1. Ca₃SnSe₄ in P4/mmm, no. 123: optB86b-vdW net magnetization 0.00 μB/atom
2. AgGa₂AsSe₂ in I4̄m2, no. 119: r2SCAN+rVV10 net magnetization 0.00 μB/atom
3. NdMg₄Ga₂ in P4₂/mnm, no. 136: r²SCAN (remark: 4f moments left out) net magnetization 0.00 μB/atom
4. ThAsTe in P4/nmm, no. 129: r²SCAN net magnetization 0.00 μB/atom
5. Nd₂ZnSi₃ in P6/mmm, no. 191: r²SCAN (remark: 4f moments left out) net magnetization 0.00 μB/atom
6. Rb₃Se₅ in P1, no. 1: r²SCAN net magnetization 0.00 μB/atom
7. Ca₆Fe₇V₃O₂₄ in I4̄3d, no. 220: r2SCAN+U net magnetization 0.12 μB/atom [observed: Ca3Fe2(Fe1.5V1.5)O12 (alloy, garnet, Ia-3d): saturation moment per atom = 0.115 μB (ceramic, extrapolated to 0 K)]
8. stannite-type Cu₂ZnSiTe₄: r2SCAN+rVV10 net magnetization 0.00 μB/atom
9. Ho₆Mn₂₃ in Fm3̄m, no. 225: r²SCAN (remark: 4f moments left out) net magnetization 1.20 μB/atom [observed: saturation moment per atom = 1.91 μB]
10. Bi₂MgTe₄ in R3̄m, no. 166: r²SCAN net magnetization 0.00 μB/atom
11. NiMnSb₂O₆ in C2/c, no. 15: r2SCAN+U net magnetization 0.50 μB/atom
12. ordered ZnSe₀.₂₅S₀.₇₅ in Pmn2₁, no. 31: r²SCAN net magnetization 0.00 μB/atom
13. Ag2HgGeSe4 in I-42m: r2SCAN+rVV10 net magnetization 0.00 μB/atom
14. TbS in Pm-3m: GGA-PBEsol (remark: 4f moments left out) net magnetization 0.00 μB/atom
15. Ca₃BiN in P6₃/mmc, no. 194: r2SCAN+rVV10 net magnetization 0.00 μB/atom
16. PrBi in Fm3̄m, no. 225: r2SCAN+rVV10 (remark: 4f moments left out) net magnetization 0.00 μB/atom
17. HoRu₂B₂ in Fddd, no. 70: r²SCAN (remark: 4f moments left out) net magnetization 0.00 μB/atom
18. Er₄BSe₃ in Cmmm, no. 65: r²SCAN (remark: 4f moments left out) net magnetization 0.00 μB/atom
19. Sr₄Fe₄O₁₁ in Cmmm, no. 65: r²SCAN net magnetization 0.00 μB/atom
20. Pr2NdSi2 in P4/mbm: rev-vdW-DF2 (remark: 4f moments left out) net magnetization 0.00 μB/atom
21. Sr₆In₂N in P1̄, no. 2: r²SCAN net magnetization 0.00 μB/atom
22. Sc4GeS3 in R-3m: r²SCAN net magnetization 0.00 μB/atom
23. Cu3TaSe4 in I-42m: r2SCAN+rVV10 net magnetization 0.00 μB/atom
24. BaCuSi in P2₁3, no. 198: rev-vdW-DF2 net magnetization 0.00 μB/atom